Computed values

r2SCAN+rVV10 run on RuAl(110) with 1.0 Cl per nm² on its terrace, etch step *RuCl3 + *Cl → RuCl4(g) (the Ru is an adatom, and takes Cl from the terrace), 1.00 nm² cell (remark: not checked against measurements; a structure isn't fully relaxed; r2SCAN+rVV10's magnetism here may be an artefact; the open-shell product is less sure) finished: ΔE_rxn (to separated products) = 5.92 eV, negative of the adsorption energy of the gaseous product in its most stable adsorbed form found = 6.32 eV
a mean-field microkinetic model on optB88-vdW//rev-vdW-DF2 (worse than guessing on published processes) run on AB-type thermal ALD process for NiSi on Ni/Si-terminated NiSi(111) (A = Ni(EtCp)2, B = Si₂H₆), doses: 10 Pa for 2 s then 100 Pa for 10 s, with 5 s purges (remark: this model missed its lab check; growth from the precursor alone may be false; the model has no sink for the precursor's carbon, so any that stays limits growth; self-limited growth, off the film's composition, with solid SiC favoured; the amount may depend on the film's assumed reach) finished: net Ni loading per cycle at T = 200 °C = 18 atoms/nm², net Si loading per cycle at T = 200 °C = 36 atoms/nm²
HSE06 hybrid DFT run on ordered Hf₀.₅Zr₀.₅O₂ in No. 7, N–N defect pair (N_O–N_O), polar orthorhombic phase, Hf and Zr in alternate (001) planes, charge -1, spin 1/2, on the O site with 2 Hf and 1 Zr at a mean 2.11 Å and the O site with 2 Hf and 2 Zr at a mean 2.19 Å, about C1 symmetry, nucleus: Zr with 5 O at 2.06 to 2.29 Å and 2 N at 2.09 to 2.21 Å, 2.21 Å from the atom with the most spin (remark: this charge is never the stable one; the isotropic part lacks core polarization) finished: axial hyperfine parameter b of ⁹¹Zr (defined by A∥ = a + 2b) = -0.24 MHz
DFT (PBEsol) run on adsorbed Sb6 cluster on fully H-capped 4H-SiC(0001) (one Si–H bond per top-layer Si), unreacted with the surface (remark: the same calculation in r2SCAN+rVV10 missed its lab check; the flat form isn't level) finished: E(heaped or upright) − E(flat-lying) = -1.97 eV
r2SCAN + Landauer transport run on P solute at the Σ13(320)[001] symmetric tilt grain boundary of fcc Cu, substituting for Cu, 4.34 solute atoms per nm² (remark: this method missed its lab check on pure metals' clean boundaries; the solute changed the boundary's structure; may not be converged) finished: increase in resistance-area product over the clean boundary = 0.413 fΩ m², specific resistance = 0.531 fΩ m², mean electron reflectance = 38.2 %, area-normalised Landauer conductance, G/A = 0.7197 ×10¹⁵ S/m²
rev-vdW-DF2 run on CH₂OH(ads) on CH₂CHCH₂-precovered Ir(211) with a CH₂CHCH₂ areal density of 1.8 × 10^14 cm⁻², 1.09 nm² cell finished: shortest C–Ir bond length between adsorbate and surface = 2.07 Å, shortest O–Ir bond length between adsorbate and surface = 2.25 Å, internal C-H bond length of the adsorbate = 1.10 Å, internal C-O bond length of the adsorbate = 1.47 Å, internal O-H bond length of the adsorbate = 0.99 Å
B3LYP-D4/C-PCM with no outer waters run on [Ni(NH₃)₅(H₂O)]³⁺ in aqueous solution, octahedral, doublet finished: O–H bond length for the most positively charged H = 0.972 Å, zero-point energy = 585.1 kJ mol⁻¹, coordination number of nickel = 6
r2SCAN+rVV10 with HSE06 band edges run on monoclinic As₂Te₃, Ni at an interstitial site (remark: a lower state may be missing; spin-orbit coupling matters here, and is left out; less sure for a partly filled d or f shell; a charge may not be stable; this method missed its lab check) finished: ε(2+/0) − E_v = 0.01 eV, E_c − ε(2+/0) = 0.75 eV
HSE06 on r2SCAN geometries run on a-In–Ga–Zn–O with cation ratio In:Ga:Zn = 2:1:3, In atom (bonded to 6 O; 3.93 Å from the defect) at an O vacancy (charge 0; the missing O was bonded to 2 In and 1 Zn; nearest metals In at 2.0 Å, Zn at 2.3 Å, In at 2.6 Å, Zn at 2.6 Å and In at 3.0 Å) (remark: such values missed their lab check, which had only other elements; a learned potential made the glass; it may ionize in a larger cell) finished: nuclear quadrupole interaction constant C_Q(¹¹⁵In) = 228 MHz
B3LYP-D4/C-PCM run on the intermediate in the aqueous cleavage of the Al-N bond of AlF2(H2O)-NHAl(OH)2(H2O) (a cluster model of AlN) by F⁻, 3 further explicit waters, etchant at 1 mol/L, a path on which the metal first binds the new group; at this point: with the bond whole and a new group other than water on the metal finished: aluminum–nitrogen separation along the bond to the leaving group = 2.020 Å
r2SCAN molecular dynamics run on rearranged form of amorphous HfO2 with F, then modified (O replaced by 2 F: 1.7 per nm²), recoil ejection of HfF from the surface, kick along the outward normal to the group HfF as a whole, which has 1 Hf-O and 6 Hf-F bonds to the surface and whose Hf lies 1.76 Å below the highest atom, 1.19 nm² cell at 0 K, one trajectory after a recoil of 16.27 eV (remark: may be off, as the trajectory didn't conserve energy well; a learned potential made the glass) finished: HfF₅ desorption angle, measured from the normal as it comes clear = 10 degrees, E_∥ of HfF₅ as it clears the surface = 0.16 eV, rovibrational kinetic energy of HfF₅ as it clears the surface = 1.31 eV, total kinetic energy of the slab atoms at the moment the HfF₅ comes clear = 1.32 eV, maximum displacement magnitude among slab atoms when the HfF₅ has just cleared the surface = 1.41 Å
r2SCAN+rVV10 run on O-deficient, In-doped monoclinic HfO₂ (P21/c), 6.25% of cation sites holding In and 1.56% of O sites empty for charge neutrality, clamped to the polar phase's (111) plane at 0% biaxial strain, in its own lowest orientation, one quasi-random Hf30In2O63 cell (remark: not checked against measurements; the monoclinic phase is strongly distorted) finished: energy above the polar Pca2_1 film = 39.5 meV per formula unit
HSE06 hybrid DFT run on N-vacancy defect near the interface between Si₃N₄ and GaN(11̄00), 1.3 Å into the amorphous Si3N4 from interface 2, at a site bonded to 3 Si (remark: one site in one model; one charge is only metastable; not converged with the cell's size; this method missed its lab check) finished: (+1/0) charge transition level above the VBM of GaN = 4.08 eV, energy from the +1/0 defect transition level up to the GaN CBM = -0.87 eV, (+1/0) charge transition level above the a-Si₃N₄ VBM = 3.09 eV, E_c − E(+1/0), amorphous Si₃N₄ = 1.36 eV, (+1/-1) charge transition level above the VBM of GaN = 3.76 eV, energy from the +1/-1 defect transition level up to the GaN CBM = -0.55 eV
r2SCAN+rVV10 on r2SCAN geometries run on single interstitial Mo atom in a-ZrSiO₄, charge +3, Fermi level at mid-gap, mean over cells' lowest sites (remark: not checked against measurements; a learned potential made the glass) finished: solution energy referenced to bulk Mo = 1.19 eV, formation energy with μ_Mo set to the energy of an isolated Mo atom = -4.79 eV
HSE06 hybrid DFT run on sinoite (Si₂N₂O), O–F defect pair (O_N–F_O), charge +1, spin 1/2, about C1 symmetry, nucleus: Si with 2 N at 1.71 Å and 1 O at 1.86 Å, with the most spin (remark: this charge is never the stable one) finished: Voronoi atomic spin population ρ = 0.555 electrons, net s-electron spin within the atom's projector augmented-wave sphere = 0.147 electrons, atomic p spin population ρ_p (PAW sphere) = 0.164 electrons, N_d↑ − N_d↓ in the atom's PAW sphere = 0.007 electrons
HSE06 hybrid DFT run on α-quartz SiO2 in P3221, Hf on Si's site next to Hf on Si's site, charge -1, spin 1/2, about C1 symmetry, nucleus: O with 1 Si at 1.58 Å and 1 Hf at 1.95 Å, 3.7 Å from the atom with the most spin finished: ¹⁷O A-tensor eigenvalue of smallest magnitude = -24.5 MHz, principal component of A(¹⁷O) with the second-largest magnitude = -25.7 MHz, largest-magnitude principal value of the ¹⁷O hyperfine tensor = -34.3 MHz, core contribution to the ¹⁷O Fermi contact term = 1.63 MHz